DFT results

low-density a-InGaZnO4 (ρ = 4.75 g/cm³), Ga atom (bonded to 4 O; 3.30 Å from the defect) at an O vacancy (charge 0; the missing O was bonded to 3 In; nearest metals In at 1.9 Å, In at 2.1 Å, In at 2.4 Å, Ga at 3.3 Å and Ga at 3.6 Å) by r²SCAN (remark: such values missed their lab check; a learned potential made the glass; the sign means little, as η is near 1) => quadrupole coupling C_Q of ⁷¹Ga -10.2 MHz, field-gradient asymmetry η 0.99